DFT results

| crystal | method | remark | result |
|---|---|---|---|
| TiN(001) on ScPO4(100) (zircon structure) | r2SCAN+rVV10 with HSE06 band edges | - | n-SBH 1.14 eV |
| Rh(111) on HfO2(111) (baddeleyite structure) | r2SCAN+rVV10 | this method failed a lab check: a work of adhesion's change between two substrates | work of separation 1.45 J/m^2; adhesion energy W_ad (capped at twice the metal's surface energy) 1.45 J/m^2; wetting angle 117 degrees |
| orthorhombic PtSi(011)/δ-Ni2Si(100) interface | r2SCAN+rVV10 | - | work of separation 3.13 J/m^2; shortest interatomic distance across the interface 2.20 Å; V_CPD 0.45 eV |
| cubic CrN(100)/hexagonal InN(11-20) interface | r2SCAN+rVV10 | - | work of separation 1.66 J/m^2; shortest interatomic distance across the interface 2.08 Å; interface dipole Δ -0.49 eV |